We ran DD-PBE0 on HSE06 geometries on a vacancy on the As sublattice neighboring an interstitial H atom in zinc-blende GaAs (charge -1, spin 1/2, about C1 symmetry, nucleus: As with 4 Ga at 2.44 to 2.49 Å, 2.49 Å from the atom with the most spin) (remark: this charge is never the stable one; the isotropic part lacks core polarization) and found that its isotropic ⁷⁵As hyperfine coupling a is 152 MHz and its axial ⁷⁵As hyperfine coupling b (A∥ = a + 2b) is 23.2 MHz.